Calculated properties

antiferrodistortive SrTiO₃, Tc_Ti, charge -1, spin 1, about C2h symmetry, nucleus: Ti with 6 O at 1.92 to 1.99 Å, 3.9 Å from the atom with the most spin, mean of 2 alike by PBEsol on HSE06 geometries (remark: some of the distortion may be the host's own) => atomic spin population (Voronoi partitioning) 0.052 electrons
4H-SiC, Irᵢ, 4H polytype, charge +2, spin 1/2, about Cs symmetry, nucleus: Si with 4 C at 1.77 to 2.05 Å and 1 Ir at 2.20 Å, 2.2 Å from the atom with the most spin, mean of 2 alike by DFT-HSE06 (remark: this charge is never the stable one; sensitive to the k-mesh) => atomic spin population (Voronoi partitioning) 0.032 electrons, net p-electron spin within the atom's projector augmented-wave sphere 0.018 electrons